First-principles data

Cd₃BeS₄ [P4̄3m, cubic] by r2SCAN+D4 → low-frequency dielectric constant 9
CsSnH [P21/m] by GGA-PBEsol (remark: doubtful) → low-frequency dielectric constant 10